DFT results

r2SCAN+rVV10 gives Cl6Cs2NaW in Fm-3m an E_f of -1.83 eV/atom.
r2SCAN gives B2Ni2Y in C2/c an E_f of -0.59 eV/atom.
PBE gives MnMo2O7 in P42/m an E_f of -1.86 eV/atom.
r2SCAN+rVV10 gives lead uranate in Pbcm an E_f of -2.70 eV/atom.
r2SCAN+rVV10 predicts that Ca2Y2S5 in Cmc21 has an E_f of -2.42 eV/atom.
PBE gives arsenic in Cmmm an E_f of 0.11 eV/atom. As measured, As (γ, yellow, cubic) has a formation enthalpy of 3.5 kcal/mol (298 K, relative to gray alpha As).
r2SCAN+rVV10 gives AgF4Tl in I-4m2 an E_f of -1.67 eV/atom.
r2SCAN+D4 gives phosphorus pentabromide in P-43m an E_f of -0.35 eV/atom. Experiment gives PBr5 (Pbcm) a formation enthalpy of -269.9 kJ/mol, or -0.4662 eV/atom (298.15 K).
r2SCAN+rVV10 gives AuBiCs2 in P-3m1 an E_f of -0.39 eV/atom.
r2SCAN+rVV10 gives CsI3Si in R3m an E_f of -0.81 eV/atom.
r2SCAN gives CaFe2Se4 in C2/c an E_f of -0.84 eV/atom.
HSE06 predicts that TiO(SO4) in Pnma has an E_f of -2.15 eV/atom. As measured, TiO(SO4) (phase not stated) has a formation enthalpy of -1637 kJ/mol (298 K).
r2SCAN gives KBaBi4 in F-43m an E_f of -0.54 eV/atom.
r2SCAN predicts that Au3Cs2Rb in Immm has an E_f of -0.32 eV/atom.
r2SCAN+U gives Cs3NiO6 in P-1 an E_f of -1.11 eV/atom.
r2SCAN predicts that CoAlSi in I4/mmm has an E_f of -0.40 eV/atom.
r2SCAN gives GdNi2Ge2 in I4/mmm an E_f of -0.69 eV/atom.
r2SCAN+D4 gives N2O5S5 in P1 (no spin) an E_f of -0.24 eV/atom.
r2SCAN gives Al6C3N2 in R-3m an E_f of -0.63 eV/atom.
r2SCAN0 predicts that rubidium hexafluorophosphate in R-3 has an E_f of -3.13 eV/atom.
HSEsol predicts that B2CuPS6 in C2 has an E_f of -0.36 eV/atom.
r2SCAN predicts that Cu2Mg5Rb4S8 in P-42m has an E_f of -1.36 eV/atom.
r2SCAN predicts that BiTi8O7 in Cmmm has an E_f of -2.46 eV/atom.
PBE gives CSc3Sn in Pm-3m an E_f of -0.80 eV/atom.
r2SCAN gives Fe2SnU2 in P4/mbm an E_f of 0.00 eV/atom.
rev-vdW-DF2 predicts that Cu2GeTe2 in R-3m has an E_f of 0.04 eV/atom.
r2SCAN+rVV10 gives Bi4Pt5Te2 in P-3m1 an E_f of -0.28 eV/atom.
r2SCAN gives BiPt3Se5 in P31c an E_f of -0.40 eV/atom.
r2SCAN+rVV10 predicts that Br6HgRa2 in Fm-3m has an E_f of -1.76 eV/atom.
rev-vdW-DF2 gives lithium periodate in P2_1/c an E_f of -0.76 eV/atom.
r2SCAN gives AsNa2Tl in Fm-3m an E_f of -0.35 eV/atom.
r2SCAN+rVV10 predicts that BaCoOS in Cmcm has an E_f of -1.85 eV/atom.